Calculated properties

According to LC-ωPBE-D3(BJ)/SMD//B3LYP-D4 with no outer waters, the aqueous conversion of [Fe(C3H2O4)2(H2O)2]²⁻ (octahedral, quintet, ligand bound by 4 carboxyl O) to [Fe(C3H2O4)2(H2O)]²⁻ (square pyramidal, quintet, ligand bound by 4 carboxyl O) (balanced by liquid water; ligand, in any protonation state: malonate) (remark: not checked against measurements) has a standard-state Gibbs free energy change (25 °C) of 2.3 kJ/mol.
At the PBE0-D3(BJ)/SMD//B3LYP-D4 with no outer waters level, the aqueous conversion of [Zn(C3H4N2)3(H2O)3]²⁺ (octahedral, singlet, ligand bound by 3 ring N, protonated at ring N ×3) to [Zn(C3H4N2)3(H2O)]²⁺ (tetrahedral, singlet, ligand bound by 3 ring N, protonated at ring N ×3) (balanced by liquid water; ligand, in any protonation state: imidazole) (remark: not checked against measurements) shows a standard-state Gibbs free energy change (25 °C) of -26.8 kJ/mol.
According to ωB97M-V/SMD//B3LYP-D4 with 12 explicit outer waters and a learned potential's vibrations, the aqueous conversion of [CeF2(OH)(H2O)4]⁺ (capped trigonal prismatic, singlet) to [CeF2(OH)(H2O)5]⁺ (dodecahedral, singlet) (equation balanced using liquid H2O) (remark: not checked against measurements; unsure by about 10 kJ/mol) has a standard-state Gibbs free energy change (25 °C) of 15.0 kJ/mol.
According to ωB97M-V/SMD//B3LYP-D4 with 12 explicit outer waters and a learned potential's vibrations, the aqueous conversion of [Bi(H3SiO4)2(H2O)3]⁺ (square pyramidal, singlet, ligand bound by 2 O, protonated at O ×6) to [Bi(H3SiO4)2(H2O)4]⁺ (octahedral, singlet, ligand bound by 2 O, protonated at O ×6) (balanced by liquid water; ligand, in any protonation state: silicate) (remark: not checked against measurements; unsure by about 10 kJ/mol; a structure keeps a stray imaginary mode) has a standard-state Gibbs free energy change (25 °C) of 1.0 kJ/mol.
At the LC-ωPBE-D3(BJ)/SMD//B3LYP-D4 with no outer waters level, the aqueous conversion of [Hg(C2H7NO)2]²⁺ (roughly seesaw, singlet, ligand bound by 2 alcohol OH and 2 amine N, protonated at coordinated alcohol O ×2) to [Hg(C2H7NO)2(H2O)]²⁺ (seesaw, singlet, ligand bound by 1 alcohol OH and 2 amine N, protonated at alcohol O and coordinated alcohol O) (balanced by liquid water; ligand, in any protonation state: ethanolamine) (remark: not checked against measurements) shows a standard-state Gibbs free energy change (25 °C) of 17.6 kJ/mol.
According to PBE0-D3(BJ)/SMD//B3LYP-D4 with no outer waters, the aqueous conversion of [Ru(NO3)(OH)3(H2O)2] (octahedral, triplet, ligand bound by 1 O) to [Ru(NO3)(OH)3(H2O)] (trigonal bipyramidal, singlet, ligand bound by 1 O) (balanced by liquid water; ligand, in any protonation state: nitrate) (remark: not checked against measurements) has a standard-state Gibbs free energy change (25 °C) of -5.5 kJ/mol.
At the ωB97M-V/SMD//B3LYP-D4 with no outer waters level, the aqueous conversion of [ScBr(H2O)5]²⁺ (octahedral, singlet) to [ScBr(H2O)6]²⁺ (pentagonal bipyramidal, singlet) (equation balanced using liquid H2O) (remark: not checked against measurements) shows a standard-state Gibbs free energy change (25 °C) of 8.8 kJ/mol.
At the r²SCAN-D4/SMD//B3LYP-D4 with no outer waters level, the aqueous conversion of [VO(C5H7O2)(H2O)3]⁺ (distorted octahedral, doublet, ligand bound by 2 carbonyl O) to [VO(C5H7O2)(H2O)2]⁺ (square pyramidal, doublet, ligand bound by 2 carbonyl O) (balanced by liquid water; ligand, in any protonation state: acetylacetonate) (remark: not checked against measurements) shows a standard-state Gibbs free energy change (25 °C) of 5.6 kJ/mol.